At the r2SCAN with semicore states level, an O atom (bonded to 2 Ga and 1 Zn at 1.86 to 2.10 Å) in InGaZnO₄ quenched into the amorphous state at 270 K ps⁻¹ (no defects, quench #8) (remark: such values missed their lab check; a learned potential made the glass; the sign means little, as η is near 1) shows a C_Q(¹⁷O) of 2.63 MHz.